Simulation summary

Q: What does rev-vdW-DF2 give for the reaction MoO2Br2* → MoOBr2* + O* on Si-terminated tetragonal MoSi2(112) precovered with 6.5 Br per nm² (1.24 nm² cell) (remark: the layer has a lower arrangement that the search missed; the saddle has no imaginary mode on a rigid slab; the surface itself rearranges)?
A: The breaking Mo-O bond distance at the TS is 3.37 Å, the net Bader charge of the adsorbate at the transition state is -2.71 e and the ZPE correction to the forward barrier is -0.02 eV.

Q: What does rev-vdW-DF2 give for the reaction MoO2Br2* → MoOBr2* + O* on Si-terminated Mo3Si(110) precovered with 5.9 I per nm² (1.35 nm² cell) (remark: the layer rearranges into a higher form than its reference, and a lower one may exist)?
A: The breaking Mo-O bond distance at the TS is 2.60 Å, the imaginary frequency of the transition state (magnitude, rigid slab) is 146 cm^-1, the net Bader charge of the adsorbate at the transition state is -2.58 e and the ZPE correction to the forward barrier is -0.02 eV.